Simulation summary

1. V on Co(0001) in pseudomorphic registry: GGA-PBEsol (remark: the same calculation in r2SCAN+rVV10 missed its lab check on wetting; a layer relaxed to another structure in this method) energy per atom to bury the first monolayer under the substrate's top layer -0.33 eV
2. V on Ni(110) in pseudomorphic registry: r2SCAN+rVV10 (remark: this method missed its lab check on wetting; the program warned about an electronic state) energy per atom to bury the first monolayer under the substrate's top layer -0.32 eV
3. Os on W(110) in pseudomorphic registry: GGA-PBEsol (remark: the same calculation in r2SCAN+rVV10 missed its lab check on wetting; a layer relaxed to another structure in this method) energy per atom to bury the first monolayer under the substrate's top layer 0.52 eV